## Sc4In2O (I4/mmm), (001) surface, 7.5 Å film
WC results
remark: doubtful: it includes the strain energy of another functional's geometry
surface formation energy: 0.78 J/m^2

## α-Ga$_{4}$GeO$_{8}$, Mo incorporated on the Ga sublattice ($\mathrm{Mo_{Ga}}$) (4-fold site), dopant: Mo, 8.33%
GGA-PBEsol results
remark: doubtful: the moment doesn't fit the electron count, so bands are partly filled on this k-mesh
total spin magnetic moment of the cell: 1.1 μ_B
max. atomic spin moment m$_{s}$: 0.624 μ_B

## Zn$_{6}$Cu$_{5}$Pt (Immm), (001)-oriented surface, slab thickness = 5.7 Å
MACE-MPA-0 (machine-learned potential) results
surface formation energy: 1.18 J/m^2

## InZnHf$_{4}$C$_{2}$ (P$\bar{6}$m2), Cd incorporated on the In sublattice ($\mathrm{Cd_{In}}$), 1 of 4 replaced
GGA-PBEsol results
DOS within ~0.4 eV of E$_{F}$: 0.523 states/eV per atom

## InTl$_{2}$RbBr$_{4}$ (P2/m), neutral Tl on the Br site ($\mathrm{Tl_{Br}}$) (next to 1 In, 2 Rb and 3 Tl), vs. pure elements, 32 atoms/cell
r²SCAN results
remark: doubtful: it includes the strain energy of another functional's geometry
ΔE$_{f}$: 4.39 eV

## NbVInC (P-3m1), Mo substituting for Nb, 1 in 8
r²SCAN results
remark: doubtful: the average over energy may be far from the value at the Fermi level itself, and can even change the other way
DOS within ~0.4 eV of E$_{F}$: 0.570 states/eV per atom

## Mg2Cd3SeTe4 (R3m)
GGA-PBEsol results
bulk modulus B: 41 GPa

## Ta3B4 (Immm), Re substituting for Ta (7-fold site), 1 in 15
r²SCAN+SOC results
DOS within ~0.4 eV of E$_{F}$: 0.284 states/eV per atom

## L12 TiPt3 (Pm-3m), Zn substituting for Ti, 1 in 8
HSE06 results
remark: doubtful
DOS within ~0.4 eV of E$_{F}$: 0.244 states/eV per atom

## double perovskite NbLuSr$_{2}$O$_{6}$, neutral Sr vacancy ($\mathrm{V_{Sr}}$), supercell size: 40 atoms
r²SCAN results
total spin magnetic moment of the cell: 2 μ_B
max. atomic spin moment m$_{s}$: 0.216 μ_B

## MoTaS$_{3}$Te (Pm), As incorporated on the S sublattice ($\mathrm{As_{S}}$) (site 1 of 6), 1 of 12 replaced
HSE06+D3(BJ) results
DOS within ~0.4 eV of E$_{F}$: 0.345 states/eV per atom

## WRuCo2 (P4/mmm), neutral Ru vacancy, 32-atom cell, from the pure elements
SevenNet-0 (machine-learned potential) results
ΔE$_{f}$: 2.00 eV

## Cu$_{3}$CoY$_{4}$ (Pmm2), Mn incorporated on the Co sublattice ($\mathrm{Mn_{Co}}$), 1 of 4 replaced
GGA-PBEsol results
substitutional energy: 1.10 eV

## In$_{2}$Au$_{2}$Ni$_{3}$ (R$\bar{3}$m)
HSE06 results
ΔE$_{f}$: -0.07 eV/atom

## IrMn$_{3}$Ti$_{4}$ (Pmmm)
r²SCAN results
remark: doubtful
net spin moment: 0.19 Bohr magnetons per atom

## Rh$_{2}$Mg, (10$\bar{1}$0) thin film, film thickness ~13 Å
GGA-PBEsol results
DOS within ~0.2 eV of E$_{F}$: 0.869 states/eV per atom